Computed values

compound & space group & functional & E$_{form}$ [eV per atom] \\
\hline
Sc$_2$LuLaO$_6$ & R32 & PBEsol & -3.52 \\
Tl$_2$ClBr & R$\bar{3}$m & PET-OMat-S (machine-learned potential) & -1.09 \\
TaAlCSi & R3m & r2SCAN & -0.22 \\
Sc$_2$CaSi$_2$ & P4mm & PBE & -0.27 \\